DFT results

Sr₂B₅O₉(OH)·H₂O (P1) was studied in r²SCAN, where its optical dielectric constant equals 2.64, its ionic contribution to the dielectric constant equals 4.91, its optical index n equals 1.62, its birefringence δ equals 0.032, its below-bandgap Fresnel reflectance equals 0.056 and its electronic polarisability equals 17.7 Å³ per formula unit.